{"formula": "trigonal Ba1 Bi1 O6 Pt1", "sg": "No. 149", "case": "under uniaxial strain of +1% in the [11-20] direction", "xc": "MACE-MPA-0 (machine-learned potential)", "lowest optical phonon at the zone centre (negative if imaginary) [cm⁻¹]": 73.79}
{"formula": "ScGaCO", "sg": "P63mc", "xc": "MACE-MPA-0 (machine-learned potential)", "elastic constant C44 [GPa]": 70.74, "Poisson's ratio (Hill average)": 0.281, "longitudinal speed of sound in a polycrystal [km/s]": 7.551, "transverse speed of sound in a polycrystal [km/s]": 4.167, "elastic Debye temperature [K]": 604.6}
{"formula": "SnGeP2", "sg": "I-42d", "xc": "rev-vdW-DF2", "density of states within about 0.2 eV of the Fermi level [states/eV per atom]": 0.125}
{"formula": "tetragonal Cu1 Hf1 Nb1", "sg": "No. 129", "xc": "DFT-r2SCAN", "density of states within about 0.2 eV of the Fermi level [states/eV per atom]": 0.772, "Drude plasma energy (along c) [eV]": 3.584, "resistivity times mean free path, ρλ (mean over directions) [10⁻¹⁶ Ω m²]": 8.802, "resistivity times mean free path, ρλ (in the basal plane) [10⁻¹⁶ Ω m²]": 6.913, "resistivity times mean free path, ρλ (along c) [10⁻¹⁶ Ω m²]": 19.42}
{"formula": "hexagonal Au3 Ni1", "sg": "No. 194", "xc": "revTPSS", "density of states within about 0.2 eV of the Fermi level [states/eV per atom]": 0.588, "energy relative to the P4/mmm structure [meV/atom]": 50.38}
{"formula": "rhombohedral Al1 B1 P2", "sg": "No. 160", "case": "applied [1-100]–[0001] shear of +1.2%", "xc": "TASK", "calculated smallest direct gap [eV]": 2.221}
{"formula": "In2AlGaP3As", "sg": "Cm", "case": "-1% biaxial strain in the (010) plane", "xc": "DFT-r2SCAN", "volume [Å³ per atom]": 23}
{"formula": "rhombohedral O6 Sc2 Sn1 Zn1", "sg": "No. 146", "xc": "MACE-MPA-0 (machine-learned potential)", "formation energy [eV per atom]": -2.6}
{"formula": "MgHg2ZnTe4", "sg": "Pmm2", "xc": "PET-MAD-S 1.6 (machine-learned potential)", "formation energy [eV per atom]": -0.5}
{"formula": "InGaB2N4", "sg": "Amm2", "xc": "DFT-HSE06", "formation energy [eV per atom]": -0.2}
{"formula": "CuY2ScN", "sg": "P4/mmm", "xc": "DFT-PBEsol", "density of states within about 0.2 eV of the Fermi level [states/eV per atom]": 0.688, "shear modulus (Hill average) [GPa]": 59.94, "Young's modulus (Hill average) [GPa]": 149.1, "elastic constant C11 [GPa]": 183.8, "elastic constant C12 [GPa]": 34.86, "elastic constant C13 [GPa]": 53.81}
{"formula": "tetragonal In1 Zn1 Zr2", "sg": "No. 139", "xc": "DFT-PBEsol", "remark": "without LO-TO splitting", "highest zone-center phonon [cm⁻¹]": 214}
{"formula": "cubic Li2 Y1 Zr1", "sg": "No. 225", "case": "in the YZrZn2 lattice", "xc": "AM05", "remark": "doubtful", "mean Fermi velocity [10⁵ m/s]": 2.340}
{"formula": "orthorhombic B4 Ca2 Pt2 Rh3", "sg": "No. 69", "xc": "DFT-HSE06", "calculated band gap [eV]": 0.0}
{"formula": "orthorhombic In1 Sb2 Sc1 Te6", "sg": "No. 44", "xc": "DFT-r2SCAN", "volume [Å³ per atom]": 32}
{"formula": "tetragonal Cs2 Hg1 Se4 Sn1", "sg": "No. 82", "xc": "DFT-HSE06", "formation energy [eV per atom]": -0.8}